Calculated properties

Task: estimate the harmonic transition-state theory on optB88-vdW//rev-vdW-DF2 result for the reaction Ru(PhEt)(chd)* → Ru(chd)* + PhEt* on Ru(10-15) precovered with 5.9 O per nm² (1.69 nm² cell, PhEt: ethylbenzene, chd: 1,3-cyclohexadiene) (remark: the same calculation in rev-vdW-DF2 missed its lab check on clean surfaces' barriers; a bond is so stretched that an adsorbate may be little more than its pieces; the layer rearranges into a higher form than its reference, and a lower one may exist; the search may have missed a lower arrangement of the layer; may be too fast, as any rise to the separated fragments isn't counted).
Answer: base-10 logarithm of the forward reaction rate constant in s⁻¹ at 200 °C 13.0, base-10 logarithm of the forward reaction rate constant in s⁻¹ at 300 °C 13.1 and base-10 logarithm of the forward reaction rate constant in s⁻¹ at 400 °C 13.1

Task: estimate the harmonic transition-state theory on rev-vdW-DF2 result for the reaction Rh(EtCp)(cod)* + O* → Rh(cod)* + cyclo[C(CH2CH3)CH(O)CHCHCH]* on Rh(100) (cod: 1,5-cyclooctadiene) (remark: this method missed its lab check on barriers; an adsorbed state has a lower form, perhaps behind a barrier; only an estimate, as no saddle converged).
Answer: log10(k_f/s⁻¹) at 200 °C, per site at unit coverages 5.2, log10(k_f/s⁻¹) at 300 °C, per site at unit coverages 6.6 and log10(k_f/s⁻¹) at 400 °C, per site at unit coverages 7.5